DFT-r2SCAN predicts that Y5P4Te (Immm) has an Y–P nearest-neighbor distance of 2.74 Å and an Y–Te nearest-neighbor distance of 2.90 Å.

DFT-r2SCAN gives inverse spinel copper(II) gallate (Imma) a Cu 3d PDOS per atom integrated over occupied states of 9.2, an occupied Cu 3d band center relative to the valence band maximum of -2.42 eV, a Ga 4s PDOS per atom integrated over occupied states of 0.5, an occupied Ga 4s band center relative to the valence band maximum of -7.29 eV, a Ga 4p PDOS per atom integrated over occupied states of 0.7 and an occupied Ga 4p band center relative to the valence band maximum of -5.23 eV.

DFT-r2SCAN predicts that Ir2ZrIn (I4/mmm) has a Fermi-level DOS projected onto Ir 5d orbitals (per eV per Ir atom) of 0.20, a Fermi-level DOS projected onto Zr 4d orbitals (per eV per Zr atom) of 0.25, a Fermi-level DOS projected onto In 5s orbitals (per eV per In atom) of 0.023 and a Fermi-level DOS projected onto In 5p orbitals (per eV per In atom) of 0.16.

r²SCAN+rVV10 predicts that BiXeF9 (P-1) has an elastic constant C44 of 8.6 GPa, an elastic constant C55 of 8.5 GPa, an elastic constant C66 of 18.4 GPa, an elastic constant C14 of -2.6 GPa, an elastic constant C15 of 2.8 GPa and an elastic constant C16 of 3.9 GPa.

DFT-r2SCAN gives Sc2RuRh (P4/mmm) an electric field gradient (EFG) Vzz at scandium nuclei of 0.03 ×10²¹ V/m², an electric field gradient (EFG) Vzz at ruthenium nuclei of 2.34 ×10²¹ V/m², an asymmetry parameter of the electric field gradient at Ru of 0.00, an unsigned quadrupole coupling constant (QCC) of Ru of 26.0 MHz, a highest-frequency Ru NQR line of 7.81 MHz and an electric field gradient (EFG) Vzz at rhodium nuclei of -2.15 ×10²¹ V/m².

DFT-r2SCAN gives iridium-193 Mössbauer spectra of La2ZrIr4Ga3 (P-4m2) a site-averaged isomer shift δIS (rel. to Ir metal) of 0.84 mm/s.

r²SCAN+rVV10 gives AlSbSe3 (Cmc21) an Al 3p PDOS per atom integrated over occupied states of 1.7, a Sb 5s PDOS per atom integrated over occupied states of 1.9, an occupied Sb 5s band center relative to the valence band maximum of -8.12 eV, a Sb 5p PDOS per atom integrated over occupied states of 2.4, a Se 4p PDOS per atom integrated over occupied states of 4.5 and an occupied Se 4p band center relative to the valence band maximum of -2.72 eV.

DFT-r2SCAN predicts that Am2(CN2)Cl2 (C2/m) has an average net Bader charge per Am atom of 1.58 e, an average net Bader charge per C atom of 1.71 e, an average net Bader charge per N atom of -1.63 e and an average net Bader charge per Cl atom of -0.80 e.

r²SCAN+rVV10 gives NaCaTaS4 (P21/m) a formation energy from the elements of -1.53 eV/atom.

r²SCAN+U+rVV10 gives InVBr3 (Pnma) an occupied Br 4p band center relative to the valence band maximum of -3.41 eV.

DFT-r2SCAN gives RbPaNpO6 (Imma) an electric field gradient (EFG) Vzz at rubidium nuclei of 0.36 ×10²¹ V/m², an asymmetry parameter of the electric field gradient at Rb of 0.02, an unsigned quadrupole coupling constant (QCC) of Rb of 1.18 MHz and a highest-frequency Rb NQR line of 0.589 MHz.

DFT-r2SCAN predicts that Mg16PtZn12 (Cm) has a product of resistivity and electron mean free path along the least favourable axis of 22.4 ×10⁻¹⁶ Ω m².

DFT-r2SCAN gives BaMg3Pt2 (C2/m) a plasma frequency of 2.95 eV, an rms electron group velocity at EF of 4.39 ×10⁵ m/s, a ρλ of 26.6 ×10⁻¹⁶ Ω m², a minimum unscreened plasma frequency of 2.56 eV, a max. plasma freq. of 3.36 eV and a product of bulk resistivity and mean free path (ρ0λ) along the optimal axis of 21.4 ×10⁻¹⁶ Ω m².

r²SCAN+U+rVV10 gives NiFe2Br8 (C2/m) an electric field gradient (EFG) Vzz at nickel nuclei of 1.44 ×10²¹ V/m², an asymmetry parameter of the electric field gradient at Ni of 0.11, an unsigned quadrupole coupling constant (QCC) of Ni of 5.64 MHz, a highest-frequency Ni NQR line of 2.82 MHz, an electric field gradient (EFG) Vzz at iron nuclei of -4.06 ×10²¹ V/m² and an asymmetry parameter of the electric field gradient at Fe of 0.73.

DFT-r2SCAN predicts that Y3Rh9Sn3Si2 (P-62m) has a calculated energy gap including spin-orbit interaction of 0.00 eV.

DFT-r2SCAN gives Y4Ir3Cu (P4/mmm) an atomic volume of 20.1 Å^3/atom.